Formula, Space group, System, Method, Remark, Result
monoclinic In3 Pd7, No. 12, "V_{Pd}⁰ (site 1 of 4), 30-site supercell", HISS, -, density of states within about 0.4 eV of the Fermi energy 0.230 states/eV per atom
Ge1 Sb1 Te3, -, "Pb_{Sb} in a sheet, site fraction 1/8", v2-sregTM, -, density of states within about 0.4 eV of the Fermi energy 0.525 states/eV per atom
tetragonal Al4 In1 Sr2 Zn3, No. 115, "V_{Al}⁰ (site 1 of 3), 30-site supercell", DFT (PBEsol), -, density of states within about 0.4 eV of the Fermi energy 0.385 states/eV per atom
orthorhombic Ca1 Cu1 Sn1, No. 62, "In_{Sn}, site fraction 1/8", DFT (r2SCAN), -, density of states within about 0.4 eV of the Fermi energy 0.404 states/eV per atom
orthorhombic Ca3 Cr1 N3, No. 63, "V_{N}⁰ (site 2 of 2), 28-site supercell", DFT (r2SCAN), -, density of states within about 0.4 eV of the Fermi energy 0.217 states/eV per atom; spin polarization P close to the Fermi level 37.33 %; total spin magnetic moment of the cell 4.927 μ_B
hcp silver, -, "Zr_{Ag}, site fraction 1/36", DFT (PBEsol), -, density of states within about 0.4 eV of the Fermi energy 0.347 states/eV per atom
orthorhombic In1 N2 Sc3 Zn2, No. 38, -, DFT (PBEsol), -, density of states within about 0.4 eV of the Fermi energy 0.470 states/eV per atom
orthorhombic Cs1 Cu1 Np1 S3, No. 63, "Ni_{Cu}, site fraction 1/6", DFT (r2SCAN), doubtful, density of states within about 0.4 eV of the Fermi energy 0.141 states/eV per atom; spin polarization P close to the Fermi level 98.54 %; total spin magnetic moment of the cell 17 μ_B; maximum local spin moment 3.170 μ_B
monoclinic Co2 Mn1 Ni9 Pd3, No. 8, -, GAM, -, density of states within about 0.4 eV of the Fermi energy 1.267 states/eV per atom; spin polarization P close to the Fermi level -71.58 %; maximum local spin moment 3.468 μ_B
monoclinic Au4 In3 Sb2 Sn3, No. 8, "Sn_{Au}⁰ (next to 5 In and 3 Sb), 36-site supercell", vdW-DF-C09, -, density of states within about 0.4 eV of the Fermi energy 0.417 states/eV per atom
triclinic S5 Se3 Ta1 W3, No. 1, "Sb_{Se} (site 3 of 3), site fraction 1/6", GAM, -, density of states within about 0.4 eV of the Fermi energy 0.412 states/eV per atom
Sc3PdO, Cmcm, "S substituting for O, 1 in 6", HSEsol, -, density of states within about 0.4 eV of the Fermi energy 0.583 states/eV per atom